Simulation summary

BaCu$_{3}$InS$_{4}$ (No. 40), Al$_{\mathrm{In}}$ defect, on 1 of 4 sublattice sites by AM05 (remark: doubtful: it includes the strain energy of another functional's geometry) -> substitution energy -1.29 eV
GaRu$_{2}$V$_{2}$(010) (No. 63), d$_{slab}$ = 10.6 Å by DFT-r2SCAN -> average nearest-neighbor distance 2.561 Å, slab thickness between the outermost nuclei 8.463 Å, shortest interatomic distance 2.540 Å
CuGa$_{5}$Ti$_{4}$(110) (No. 83), d$_{slab}$ = 8.8 Å by DFT-HSE06 (remark: doubtful: it includes the strain energy of another functional's geometry) -> surface energy γ 2.20 J/m^2
BeTe$_{2}$Zn (No. 26), V$_{\mathrm{Te}}$ (q = 0) defect (site 1 of 2), 32-atom host supercell by SCAN+rVV10 -> calculated largest gap near E$_{F}$ 1.834 eV, calculated E$_{LUMO}$ − E$_{HOMO}$ 1.834 eV